{"formula": "Cs2ZnSi", "sg": "#63", "xc": "r2SCAN+SOC", "computed maximum bandgap in the neighbourhood of the Fermi energy [eV]": 0.789, "computed energy gap between occupied and unoccupied states [eV]": 0.789}
{"formula": "BiSeO3Cl", "sg": "P212121", "case": "neutral O vacancy (site 3 of 3), 24-atom cell", "xc": "r2SCANh", "computed maximum bandgap in the neighbourhood of the Fermi energy [eV]": 3.208, "computed energy gap between occupied and unoccupied states [eV]": 3.208}
{"formula": "alpha-SrSiO3", "case": "K on the Sr site (K_{Sr}) (site 2 of 2), 1 in 6", "xc": "GAM", "computed maximum bandgap in the neighbourhood of the Fermi energy [eV]": 4.644, "computed energy gap between occupied and unoccupied states [eV]": 0.000}
{"formula": "NaLaNiWO6", "sg": "#11", "case": "Pb on the Na site (Pb_{Na}), 1 in 4", "xc": "PBEsol", "computed maximum bandgap in the neighbourhood of the Fermi energy [eV]": 0.893, "computed energy gap between occupied and unoccupied states [eV]": 0.000}
{"formula": "AuSbS2", "sg": "#2", "case": "Hf on the Sb site (Hf_{Sb}), 1 in 8", "xc": "AM05", "computed maximum bandgap in the neighbourhood of the Fermi energy [eV]": 0.256, "computed energy gap between occupied and unoccupied states [eV]": 0.000}
{"formula": "HgAlSCl", "sg": "#156", "case": "Ga on the Hg site (Ga_{Hg}), 1 in 9", "xc": "MS-B86bl", "computed maximum bandgap in the neighbourhood of the Fermi energy [eV]": 1.471, "computed energy gap between occupied and unoccupied states [eV]": 0.000}
{"formula": "cubic K3Bi", "xc": "HSE06", "computed maximum bandgap in the neighbourhood of the Fermi energy [eV]": 0.670, "computed energy gap between occupied and unoccupied states [eV]": 0.670}
{"formula": "Ca2LaRuO6", "sg": "#7", "xc": "HSE06", "remark": "not the ground state", "computed maximum bandgap in the neighbourhood of the Fermi energy [eV]": 2.429, "computed energy gap between occupied and unoccupied states [eV]": 2.429, "maximum site-projected spin moment [μ_B]": 1.865}